First-principles data

We ran mTASK on Ag$_4$Au$_2$NbSSe$_7$Ta [Pm] and found that its harmonic average of the effective mass of holes over crystal directions is 0.626 mₑ.

When Ac$_2$Br$_2$SSe [P-4m2] is calculated with HLE17 (remark: doubtful), the harmonic average of the effective mass of holes over crystal directions is 1.040 mₑ.

We ran LDA on Cd$_2$CsMg$_2$P$_3$ [R-3m] and found that its harmonic average of the effective mass of holes over crystal directions is 0.153 mₑ.

When BiCaMgSbSr [Cmc2$_1$] is calculated with LDA, the harmonic average of the effective mass of holes over crystal directions is 0.154 mₑ.

When AsBiK$_2$Li$_4$ [Pmm2] is calculated with LDA (remark: doubtful: the gap is so narrow that the bands may be inverted), the harmonic average of the effective mass of holes over crystal directions is 0.171 mₑ.

We ran r2SCAN on AsKS$_2$ [P-3m1] and found that its harmonic average of the effective mass of holes over crystal directions is 0.915 mₑ and its median optical transition energy is 3.720 eV.

We ran r2SCAN on AsCa$_3$F$_3$ [P2$_1$/m] (remark: doubtful) and found that its harmonic average of the effective mass of holes over crystal directions is 0.855 mₑ.

When Au$_2$CdS$_2$SeSiTe [Cm] is calculated with r2SCAN, the harmonic average of the effective mass of holes over crystal directions is 0.384 mₑ, the maximum zone-centre phonon frequency ω$_{max}$ of the modelled cell is 471.8 cm⁻¹ and the alloy formation enthalpy from the Cm parent compounds Au$_2$CdSiS$_3$Te and Au$_2$CdSiSe$_3$Te is 1.327 meV atom⁻¹.